DFT results

methylated amorphous SiO2 with 2.8 Si-CH3/nm² and 1.4 OH/nm² (model of SiOCH), reaction O-H* + SiH3Cl → O-SiH3* + HCl, cell footprint 1.45 nm², gas pressure set to 10 Pa by transition-state theory on rev-vdW-DF2//r2SCAN+rVV10 (remark: this method missed its lab check on sticking probabilities; one patch of a glass that a learned potential made; the slab may have a lower form) -> base-10 logarithm of the per-site net rate in s⁻¹ at 150 °C, assuming no competing reactions -8.1, base-10 logarithm of the per-site net rate in s⁻¹ at 250 °C, assuming no competing reactions -6.5, base-10 logarithm of the per-site net rate in s⁻¹ at 350 °C, assuming no competing reactions -5.4, base-10 logarithm of the per-site net rate in s⁻¹ at 450 °C, assuming no competing reactions -4.5